DFT (PBEsol) run on yttrium monoaluminate (YAlO3) (R-3c), Cd(Al), 12.5% Cd finished: unit cell dimension a = 5.361 Å, c = 12.67 Å, average of the 6 shortest interatomic distances from the doping site = 2.141 Å, volume change per atom = 4.654 %
DFT (PBE) run on MoNbW2 (Imm2), (010)-oriented surface, 4.5 Å film finished: average DOS within approximately ±0.2 eV of the Fermi level = 1.246 states/eV per atom
DFT (PBEsol) run on Ca6PbSr (P4/mmm), neutral Ca(i), 32-atom cell finished: average DOS within approximately ±0.4 eV of the Fermi level = 0.938 states/eV per atom
AM05 run on AlCu2O4Sc (P-3m1), (11-20)-oriented surface, 6.0 Å film finished: CBM depth below vacuum = 2.40 eV
LAK run on FeSi-type ruthenium monosilicide (P2_13), (001)-oriented surface, 7.0 Å film (remark: doubtful: it includes the strain energy of another functional's geometry) finished: surface energy γ = 2.04 J/m²
SevenNet-0 (machine-learned potential) run on AlCuInMn (P4mm), (110)-oriented surface, 4.2 Å film finished: surface energy γ = 1.01 J/m²
DFT (PBEsol) run on TiCu2, (001) film, about 9 Å thick (on the ordered crystal's own axes), with Si for the outermost Cu finished: work function Φ = 3.48 eV
r2SCAN+rVV10 run on alpha-Ga2O3 (R-3c), neutral Ga vacancy, 40-atom cell finished: total magnetic moment per cell = 3 μ_B, maximum site-projected spin moment = 0.550 μ_B
DFT (PBEsol) run on alpha-AlF3 (R-3c), Ni substituting for Al, 1 in 8 finished: unit cell dimension a = 4.895 Å, c = 12.56 Å, average of the 6 shortest interatomic distances from the doping site = 1.865 Å, volume change per atom = -1.677 %
MACE-MPA-0+D3(BJ) (machine-learned potential) run on zirconium(IV) oxide (ZrO2) (P4_2/nmc), (100)-oriented surface, 7.2 Å film finished: surface energy γ = 1.22 J/m² [experimental value: ZrO2 (tetragonal, P42/nmc): mean surface energy = 0.9 J/m² (powder, nanostructure, surface enthalpy, nanocrystalline, area from XRD crystallite size, oxide melt solution calorimetry)]
DFT (r2SCAN) run on Al2AsGaP2 (Imm2) finished: cell volume per atom = 21.2 Å3/atom
PBE+D3(BJ) run on alpha-quartz silicon(IV) oxide, (0001)-oriented surface, 9.2 Å film finished: VBM depth below vacuum = 8.47 eV [experimental value: SiO2 (amorphous): ionisation energy = 9.4 eV]